First-principles data

## reaction NiCp2* → Ni(cyclo[CCHCHCHCH])(Cp)* + H* on Ni/Si-terminated NiSi(111) precovered with 2.6 Si per nm², 1.54 nm² of surface per periodic cell
harmonic transition-state theory on optB88-vdW//rev-vdW-DF2 results
remark: the same calculation in rev-vdW-DF2 missed its lab check on clean surfaces' barriers; may be too fast, as any rise to the separated fragments isn't counted
base-10 logarithm of the forward reaction rate constant in s⁻¹ at 200 °C: 3.6
base-10 logarithm of the forward reaction rate constant in s⁻¹ at 300 °C: 5.5
base-10 logarithm of the forward reaction rate constant in s⁻¹ at 400 °C: 6.8
log₁₀ of the surface reaction probability per collision from the gas phase at 300 °C: -0.2

## reaction Ru(hfac)2(CO)2* → Ru(hfac)2(CO)* + CO* on Ru(0001), hfac: hexafluoroacetylacetonate
harmonic transition-state theory on optB88-vdW//rev-vdW-DF2 results
remark: the same calculation in rev-vdW-DF2 missed its lab check on barriers
base-10 logarithm of the forward reaction rate constant in s⁻¹ at 200 °C: 8.7
base-10 logarithm of the forward reaction rate constant in s⁻¹ at 300 °C: 9.5
base-10 logarithm of the forward reaction rate constant in s⁻¹ at 400 °C: 10.0
log10 of the reverse rate coefficient in s⁻¹ per surface site at 300 °C, for unit coverages of the reacting species: -4.1
log₁₀ of the surface reaction probability per collision from the gas phase at 300 °C: 0.0

## reaction AlCpI* → Al(Cp)* + I* on Al-terminated θ-CuAl2(001)
harmonic transition-state theory on rev-vdW-DF2 results
remark: this method missed its lab check on barriers; the saddle has no imaginary mode on a rigid slab
base-10 logarithm of the forward reaction rate constant in s⁻¹ at 200 °C: 8.2
base-10 logarithm of the forward reaction rate constant in s⁻¹ at 300 °C: 8.6
base-10 logarithm of the forward reaction rate constant in s⁻¹ at 400 °C: 8.9
log10 of the reverse rate coefficient in s⁻¹ per surface site at 300 °C, for unit coverages of the reacting species: 9.4

## SiClF* → SiF* + Cl* on Si/Ti-terminated Ti$_5$Si$_3$(0001)
harmonic transition-state theory on r2SCAN+rVV10//rev-vdW-DF2 results
remark: the same calculation in rev-vdW-DF2 missed its lab check on barriers; run without spin, with rev-vdW-DF2's change with spin added; the program warned about an electronic state; the barrier may be too low, as DFT didn't follow the whole path
base-10 logarithm of the forward reaction rate constant in s⁻¹ at 200 °C: 7.7
base-10 logarithm of the forward reaction rate constant in s⁻¹ at 300 °C: 8.7
base-10 logarithm of the forward reaction rate constant in s⁻¹ at 400 °C: 9.4
log10 of the reverse rate coefficient in s⁻¹ per surface site at 300 °C, for unit coverages of the reacting species: 0.3

## cyclo[C(CH$_2$CH$_3$)CH$_2$CH$_2$CH$_2$CH]* → cyclo[C(CH$_2$CH$_3$)CH$_2$CH$_2$CHCH]* + H* on Co(0001)
harmonic transition-state theory on optB88-vdW//rev-vdW-DF2 results
remark: the same calculation in rev-vdW-DF2 missed its lab check on barriers
base-10 logarithm of the forward reaction rate constant in s⁻¹ at 200 °C: 9.5
base-10 logarithm of the forward reaction rate constant in s⁻¹ at 300 °C: 10.1
base-10 logarithm of the forward reaction rate constant in s⁻¹ at 400 °C: 10.6
log10 of the reverse rate coefficient in s⁻¹ per surface site at 300 °C, for unit coverages of the reacting species: 8.1
log₁₀ of the surface reaction probability per collision from the gas phase at 300 °C: 0.0

## decomposition SiClF$_3$* → SiClF$_2$* + F* over Si-terminated PtSi(011), indexed with b < a < c
harmonic transition-state theory on RPBE//rev-vdW-DF2 results
remark: the reactant is unbound in this method, so this means little
base-10 logarithm of the forward reaction rate constant in s⁻¹ at 200 °C: 1.0
base-10 logarithm of the forward reaction rate constant in s⁻¹ at 300 °C: 2.9
base-10 logarithm of the forward reaction rate constant in s⁻¹ at 400 °C: 4.3

## F–P bond scission of PF* to F* + P* over the Co/Si termination of CoSi(100)
harmonic transition-state theory on optB88-vdW//rev-vdW-DF2 results
remark: the same calculation in rev-vdW-DF2 missed its lab check on barriers
base-10 logarithm of the forward reaction rate constant in s⁻¹ at 200 °C: 9.3
base-10 logarithm of the forward reaction rate constant in s⁻¹ at 300 °C: 9.9
base-10 logarithm of the forward reaction rate constant in s⁻¹ at 400 °C: 10.3
log10 of the reverse rate coefficient in s⁻¹ per surface site at 300 °C, for unit coverages of the reacting species: 1.2

## HCOOH* → HCO* + OH* on CO-precovered Rh(111) (6.0 CO/nm²), 1.01 nm² of surface per periodic cell
harmonic transition-state theory on optB88-vdW//rev-vdW-DF2 results
remark: the same calculation in rev-vdW-DF2 missed its lab check on clean surfaces' barriers; the barrier may be too high, as the path starts above the reactants' lowest state
base-10 logarithm of the forward reaction rate constant in s⁻¹ at 200 °C: 4.7
base-10 logarithm of the forward reaction rate constant in s⁻¹ at 300 °C: 5.9
base-10 logarithm of the forward reaction rate constant in s⁻¹ at 400 °C: 6.7
log10 of the reverse rate coefficient in s⁻¹ per surface site at 300 °C, for unit coverages of the reacting species: 8.1

## surface reaction MoO(CH$_3$)Cl$_3$* + H* ⟶ MoOCl$_3$* + CH$_4$* on the Mo(111) slab
harmonic transition-state theory on optB88-vdW//rev-vdW-DF2 results
remark: the same calculation in rev-vdW-DF2 missed its lab check on barriers; only an estimate, as no saddle converged; a reactant or product has no intact minimum; further bonds break past the saddle
base-10 logarithm of the per-site forward rate constant in s⁻¹ at 200 °C and unit coverages: 10.1
base-10 logarithm of the per-site forward rate constant in s⁻¹ at 300 °C and unit coverages: 10.8
base-10 logarithm of the per-site forward rate constant in s⁻¹ at 400 °C and unit coverages: 11.3

## surface reaction Ir(CH$_2$CHCH$_2$)$_2$* + O* ⟶ Ir(CH$_2$CHCH$_2$)(CH$_2$CHCH)* + OH* on the Ir(111) slab
harmonic transition-state theory on rev-vdW-DF2 results
remark: this method missed its lab check on barriers; the barrier may be far too high, as the path may not begin at the reactant's lowest pose
base-10 logarithm of the per-site forward rate constant in s⁻¹ at 200 °C and unit coverages: 0.1
base-10 logarithm of the per-site forward rate constant in s⁻¹ at 300 °C and unit coverages: 2.4
base-10 logarithm of the per-site forward rate constant in s⁻¹ at 400 °C and unit coverages: 4.1
log10 of the reverse rate coefficient in s⁻¹ per surface site at 300 °C, for unit coverages of the reacting species: 1.6

## Al(N(CH$_3$)$_2$)2(acac)* → Al(N(CH$_3$)$_2$)2* + acac* on the Al/Co-terminated CoAl(110) surface, acac: acetylacetonate
harmonic transition-state theory on optB88-vdW//rev-vdW-DF2 results
remark: the same calculation in rev-vdW-DF2 missed its lab check on barriers
base-10 logarithm of the forward reaction rate constant in s⁻¹ at 200 °C: 5.2
base-10 logarithm of the forward reaction rate constant in s⁻¹ at 300 °C: 6.8
base-10 logarithm of the forward reaction rate constant in s⁻¹ at 400 °C: 7.9
log10 of the reverse rate coefficient in s⁻¹ per surface site at 300 °C, for unit coverages of the reacting species: 10.1
log₁₀ of the surface reaction probability per collision from the gas phase at 300 °C: 0.0

## Ta(NH)F$_2$* dissociation into TaF$_2$* + NH* on the nitrogen-terminated (10$\bar{1}$1) surface of ε-TaN
harmonic transition-state theory on rev-vdW-DF2 results
remark: this method missed its lab check on barriers; the saddle has no imaginary mode on a rigid slab
base-10 logarithm of the forward reaction rate constant in s⁻¹ at 200 °C: 5.4
base-10 logarithm of the forward reaction rate constant in s⁻¹ at 300 °C: 6.7
base-10 logarithm of the forward reaction rate constant in s⁻¹ at 400 °C: 7.6
log10 of the reverse rate coefficient in s⁻¹ per surface site at 300 °C, for unit coverages of the reacting species: 8.0

## dissociation of adsorbed SiBrCH₃ into SiCH₃* and Br* on Si-terminated NbSi₂(101̄2)
harmonic transition-state theory on RPBE//rev-vdW-DF2 results
remark: the saddle has no imaginary mode on a rigid slab; the surface itself rearranges
base-10 logarithm of the forward reaction rate constant in s⁻¹ at 200 °C: 10.0
base-10 logarithm of the forward reaction rate constant in s⁻¹ at 300 °C: 10.4
base-10 logarithm of the forward reaction rate constant in s⁻¹ at 400 °C: 10.7
log10 of the reverse rate coefficient in s⁻¹ per surface site at 300 °C, for unit coverages of the reacting species: 3.2

## the reaction Al(CH3)2Cl* → Al(CH3)2* + Cl* on Cu(111)
harmonic transition-state theory on RPBE//rev-vdW-DF2 results
base-10 logarithm of the forward reaction rate constant in s⁻¹ at 200 °C: 10.8
base-10 logarithm of the forward reaction rate constant in s⁻¹ at 300 °C: 11.3
base-10 logarithm of the forward reaction rate constant in s⁻¹ at 400 °C: 11.7
log10 of the reverse rate coefficient in s⁻¹ per surface site at 300 °C, for unit coverages of the reacting species: 12.1
log₁₀ of the surface reaction probability per collision from the gas phase at 300 °C: -6.2

## the reaction CH3C(CH2)CH2* → tmm* + H* on Al-terminated RuAl(100), tmm: trimethylenemethane
harmonic transition-state theory on optB88-vdW//rev-vdW-DF2 results
remark: the same calculation in rev-vdW-DF2 missed its lab check on barriers
base-10 logarithm of the forward reaction rate constant in s⁻¹ at 200 °C: 3.5
base-10 logarithm of the forward reaction rate constant in s⁻¹ at 300 °C: 5.1
base-10 logarithm of the forward reaction rate constant in s⁻¹ at 400 °C: 6.2
log10 of the reverse rate coefficient in s⁻¹ per surface site at 300 °C, for unit coverages of the reacting species: 3.4

## reaction Co(iPr-dad)* → Co* + iPr-dad* on Si-terminated CoSi2(111), iPr-dad: 1,4-diisopropyl-1,4-diazabutadiene
harmonic transition-state theory on optB88-vdW//rev-vdW-DF2 results
remark: the same calculation in rev-vdW-DF2 missed its lab check on barriers; the saddle has no imaginary mode on a rigid slab; the surface itself rearranges; a much lower path may exist; DFT didn't follow the whole path
base-10 logarithm of the forward reaction rate constant in s⁻¹ at 200 °C: -0.9
base-10 logarithm of the forward reaction rate constant in s⁻¹ at 300 °C: 1.5
base-10 logarithm of the forward reaction rate constant in s⁻¹ at 400 °C: 3.2
log10 of the reverse rate coefficient in s⁻¹ per surface site at 300 °C, for unit coverages of the reacting species: 3.2

## CH$_3$CH(CH$_3$)NCH* dissociation to CH$_3$CH(CH$_3$)NC* + H* at the (111) surface of nickel
harmonic transition-state theory on RPBE//rev-vdW-DF2 results
base-10 logarithm of the forward reaction rate constant in s⁻¹ at 200 °C: 8.1
base-10 logarithm of the forward reaction rate constant in s⁻¹ at 300 °C: 9.1
base-10 logarithm of the forward reaction rate constant in s⁻¹ at 400 °C: 9.8
log10 of the reverse rate coefficient in s⁻¹ per surface site at 300 °C, for unit coverages of the reacting species: 3.4

## the reaction SiHN(CH3)2* → N(CH3)2* + SiH* on Si-terminated tetragonal MoSi2(112)
harmonic transition-state theory on rev-vdW-DF2 results
remark: this method missed its lab check on barriers; the surface itself rearranges
base-10 logarithm of the forward reaction rate constant in s⁻¹ at 200 °C: 12.4
base-10 logarithm of the forward reaction rate constant in s⁻¹ at 300 °C: 12.5
base-10 logarithm of the forward reaction rate constant in s⁻¹ at 400 °C: 12.6
log10 of the reverse rate coefficient in s⁻¹ per surface site at 300 °C, for unit coverages of the reacting species: 11.2

## elementary step SiClI$_3$* → SiClI$_2$* + I* on the Ni-terminated (100) surface of δ-Ni$_2$Si (axes b < a < c)
harmonic transition-state theory on r2SCAN+rVV10//rev-vdW-DF2 results
remark: the same calculation in rev-vdW-DF2 missed its lab check on barriers; the saddle has no imaginary mode on a rigid slab; the barrier may be too low, as DFT didn't follow the whole path; the saddle is mainly another motion than the bond's breaking
base-10 logarithm of the forward reaction rate constant in s⁻¹ at 200 °C: 11.5
base-10 logarithm of the forward reaction rate constant in s⁻¹ at 300 °C: 11.7
base-10 logarithm of the forward reaction rate constant in s⁻¹ at 400 °C: 11.9
log₁₀ of the surface reaction probability per collision from the gas phase at 300 °C: 0.0

## AlH$_3$* → AlH$_2$* + H* on Al/Sc-terminated Al$_3$Sc(111)
harmonic transition-state theory on r2SCAN+rVV10//rev-vdW-DF2 results
remark: the same calculation in rev-vdW-DF2 missed its lab check on barriers
base-10 logarithm of the forward reaction rate constant in s⁻¹ at 200 °C: 13.0
base-10 logarithm of the forward reaction rate constant in s⁻¹ at 300 °C: 13.0
base-10 logarithm of the forward reaction rate constant in s⁻¹ at 400 °C: 13.0
log10 of the reverse rate coefficient in s⁻¹ per surface site at 300 °C, for unit coverages of the reacting species: 9.8
log₁₀ of the surface reaction probability per collision from the gas phase at 300 °C: 0.0

## dissociation of SiClCH₃* into SiCH₃* and Cl* on the Si-terminated TiSi(210) surface (lattice parameters b < c < a)
harmonic transition-state theory on RPBE//rev-vdW-DF2 results
base-10 logarithm of the forward reaction rate constant in s⁻¹ at 200 °C: 10.2
base-10 logarithm of the forward reaction rate constant in s⁻¹ at 300 °C: 10.7
base-10 logarithm of the forward reaction rate constant in s⁻¹ at 400 °C: 11.0
log10 of the reverse rate coefficient in s⁻¹ per surface site at 300 °C, for unit coverages of the reacting species: 13.0

## CH$_3$CH* → CH$_3$C* + H* on the Si-terminated NiSi$_2$(111) surface
harmonic transition-state theory on r2SCAN+rVV10//rev-vdW-DF2 results
remark: the same calculation in rev-vdW-DF2 missed its lab check on barriers
base-10 logarithm of the forward reaction rate constant in s⁻¹ at 200 °C: -3.0
base-10 logarithm of the forward reaction rate constant in s⁻¹ at 300 °C: -0.1
base-10 logarithm of the forward reaction rate constant in s⁻¹ at 400 °C: 1.9
log10 of the reverse rate coefficient in s⁻¹ per surface site at 300 °C, for unit coverages of the reacting species: 4.4

## reaction Ti(CH3CH(CH3)O)(NH)* → Ti(CH3CH(CH3)O)N* + H* on N/Ti-terminated TiN(100)
harmonic transition-state theory on optB88-vdW//rev-vdW-DF2 results
remark: the same calculation in rev-vdW-DF2 missed its lab check on barriers; the barrier may be too low, as DFT didn't follow the whole path
base-10 logarithm of the forward reaction rate constant in s⁻¹ at 200 °C: 3.1
base-10 logarithm of the forward reaction rate constant in s⁻¹ at 300 °C: 4.7
base-10 logarithm of the forward reaction rate constant in s⁻¹ at 400 °C: 5.9
log10 of the reverse rate coefficient in s⁻¹ per surface site at 300 °C, for unit coverages of the reacting species: 12.3

## elementary step CCCCC* → CCCC* + C* on Mo$_3$Si(110) with Si termination
harmonic transition-state theory on RPBE//rev-vdW-DF2 results
remark: the barrier may be far too high, as the path may not begin at the reactant's lowest pose
base-10 logarithm of the forward reaction rate constant in s⁻¹ at 200 °C: -1.2
base-10 logarithm of the forward reaction rate constant in s⁻¹ at 300 °C: 1.3
base-10 logarithm of the forward reaction rate constant in s⁻¹ at 400 °C: 3.0
log10 of the reverse rate coefficient in s⁻¹ per surface site at 300 °C, for unit coverages of the reacting species: 9.2